According to r2SCAN+rVV10, Ba10Bi7Nb3O30 (space group P-1, No. 2) has a net magnetization of 0.00 μ_B/atom.
According to derived from perturbation theory for the dielectric response (r2SCAN), InSe3Si (space group P-31m, No. 162) has a largest principal refractive index of 2.94 and an average transverse effective charge of indium of 3.45 e.
According to anisotropic Eliashberg theory in r2SCAN, C4Ti3V (space group Cmmm, No. 65) has a superconducting transition temperature from anisotropic Eliashberg theory in r2SCAN, including any correction for spin-orbit coupling of 3.5 K.
At the r2SCAN's bands fitted to HSE06's (with spin-orbit coupling) level, AlBaFO4Sr2 (space group I4/mcm, No. 140) shows a HSE06+SOC band gap of the bands used of 6.12 eV.
According to PET-MAD, by classical dynamics at 300 K, BeTe4Zn3 (space group I-42m, No. 121) (temperature: 1200) has a linear thermal expansion coefficient at 300 K from molecular dynamics with a universal interatomic potential of 10.5 ppm/°C.
According to r2SCAN, for the best-conducting or the mean polarisation, Si4Y2Zr3 (space group P41212, No. 92) (remark: above a zero of ε1 at 0.27 eV that is too damped to count) has an energy ħω_pl of the lowest plasma resonance (highest-conductivity or mean polarisation) of 16.49 eV.
At the r2SCANh level, LuRbSe3Zn (space group Cmcm, No. 63) shows an E_form of -1.65 eV per atom.
According to r2SCAN+rVV10, Ge2Nb3 (space group P4/mbm, No. 127) has a bulk modulus B_0 of 191 GPa.
At the DFT (r2SCAN) level, Ca9Pb3O2 (space group P-3m1) shows a net magnetization of 0.00 μ_B/atom.
At the DFT (r2SCAN) level, Fe6GeRh (space group P4/mmm, No. 123) shows an E_p,mid/E_p,max of the three principal plasma energies of 0.98, a solar absorptance α_s (flat surface) of 36 %, a visible light transmittance of a film 10 nm thick of 22 %, a localized surface plasmon resonance quality factor −ε_1/ε_2 at 633 nm of 0.33, a reflectance (633 nm) of 63 % and a reflectance difference between polarizations at 633 nm of 1 points.
According to DFT (r2SCAN), the (112) surface of CaCuGa4 (space group Cmcm) has a work function Φ of 4.01 eV.
At the r2SCAN+rVV10 level, the (001) surface of Nb8Ru (space group Fmmm, No. 69) shows an E_surf of 2.66 J/m2.